First-principles data

r2SCAN on r2SCAN+rVV10 geometries predicts that one He atom in In2O3 in the amorphous state (remark: not checked against measurements; a learned potential made the glass; in some cells a lower path may be missing) has a barrier to permeation (highest point of the easiest path through the glass, relative to the free gas, median over 5 cells) of 1.86 eV and a barrier to diffusion (highest point of the easiest path through the glass, relative to the lowest site, median over 5 cells) of 1.43 eV. rev-vdW-DF2 on r2SCAN+rVV10 geometries predicts that one H2O molecule in GeSe2 in the amorphous state (at one cell's bottleneck, centred 2.05 Å from the nearest atom of the undisturbed glass, closest contact H to Se 2.26 Å) (remark: not checked against measurements; a learned potential made the glass; a lower path may be missing) has a barrier to permeation (highest point of the easiest path through the glass, relative to the free gas) of 0.13 eV and a barrier to diffusion (highest point of the easiest path through the glass, relative to the lowest site) of 0.63 eV. rev-vdW-DF2 on r2SCAN+rVV10 geometries predicts that one CH4 molecule in GeS2 in the amorphous state (at one cell's bottleneck, centred 2.28 Å from the nearest atom of the undisturbed glass, closest contact H to S 2.67 Å) (remark: not checked against measurements; a learned potential made the glass; what the saddle joins is unconfirmed; the barrier is only a lower bound for its path; one of the path's saddles is unconfirmed, so the barrier may be too low) has a barrier to permeation (highest point of the easiest path through the glass, relative to the free gas) of 0.72 eV and a barrier to diffusion (highest point of the easiest path through the glass, relative to the lowest site) of 1.01 eV. r2SCAN on r2SCAN+rVV10 geometries predicts that one H2 molecule in ZrSiO4 in the amorphous state (at one cell's bottleneck, in a ring of 2 Zr, 3 Si and 5 O atoms, centred 1.96 Å from the nearest atom of the undisturbed glass, closest contact H to O 2.12 Å) (remark: not checked against measurements; a learned potential made the glass) has a barrier to permeation (highest point of the easiest path through the glass, relative to the free gas) of 0.94 eV and a barrier to diffusion (highest point of the easiest path through the glass, relative to the lowest site) of 0.91 eV. rev-vdW-DF2 on r2SCAN+rVV10 geometries predicts that one N2 molecule in amorphous GeSe (at one cell's bottleneck, in a ring of 8 Ge and 5 Se atoms, centred 2.01 Å from the nearest atom of the undisturbed glass, closest contact N to Se 2.78 Å) (remark: not checked against measurements; a learned potential made the glass; the barrier is only a lower bound for its path; a lower path may be missing; the top is approximate, as no saddle converged) has a barrier to permeation (highest point of the easiest path through the glass, relative to the free gas) of 1.38 eV and a barrier to diffusion (highest point of the easiest path through the glass, relative to the lowest site) of 1.59 eV. rev-vdW-DF2 on r2SCAN+rVV10 geometries predicts that one H2O molecule in amorphous La2Si2O7 (at one cell's bottleneck, centred 1.57 Å from the nearest atom of the undisturbed glass, closest contact H to O 1.39 Å) (remark: not checked against measurements; a learned potential made the glass; bonds of the glass change; for the intact gas, which may also react with the glass; what the saddle joins is unconfirmed; the barrier is only a lower bound for its path; a lower path may be missing) has a barrier to permeation (highest point of the easiest path through the glass, relative to the free gas) of 0.93 eV and a barrier to diffusion (highest point of the easiest path through the glass, relative to the lowest site) of 1.86 eV. r2SCAN+rVV10 predicts that one He atom in Na2Si2O5 in the amorphous state (at one cell's bottleneck, in a ring of 1 Na, 5 Si and 6 O atoms, centred 1.51 Å from the nearest atom of the undisturbed glass, closest contact He to Na 2.01 Å) (remark: not checked against measurements; a learned potential made the glass; the top is approximate, as no saddle converged) has a barrier to permeation (highest point of the easiest path through the glass, relative to the free gas) of 0.63 eV, a barrier to diffusion (highest point of the easiest path through the glass, relative to the lowest site) of 0.61 eV and a zero-point correction to the barrier to permeation of 0.06 eV. r2SCAN+rVV10 predicts that one CO molecule in As2Se3 in the amorphous state (at one cell's bottleneck, centred 2.17 Å from the nearest atom of the undisturbed glass, closest contact C to Se 3.07 Å) (remark: not checked against measurements; a learned potential made the glass) has a barrier to permeation (highest point of the easiest path through the glass, relative to the free gas) of 0.53 eV, a barrier to diffusion (highest point of the easiest path through the glass, relative to the lowest site) of 0.75 eV and a zero-point correction to the barrier to permeation of 0.03 eV.